First-principles data

NdHf3S6 (I4_1/amd), anion: S by r2SCAN+rVV10 -> hydrolysis reaction energy ΔE for H2S generation -1.73 eV per H₂O